Simulation summary

At the r2SCAN level, BiSc(BO3)2 (R-3, #148) (at a temperature of 300 K) shows an intragranular κ_lat along the a axis (grain size 100 nm) of 3.9 W/(m K), a single-grain lattice thermal conductivity κl (b axis, 100 nm grain) of 3.9 W/(m K) and a grain-interior phonon thermal conductivity parallel to c at 100 nm grain size of 2.9 W/(m K).
At the r2SCAN level, CrON (C2/m, #12) shows a max. phonon frequency of 1150 cm-1, an average phonon frequency ⟨ω⟩ of 486 cm-1, a θD (from mean phonon frequency) of 932 K, a maximum phonon gap of 415 cm-1, a ZPE of 90.4 meV per atom and a specific isochoric heat capacity cv at T = 298 K of 0.593 J/(g K).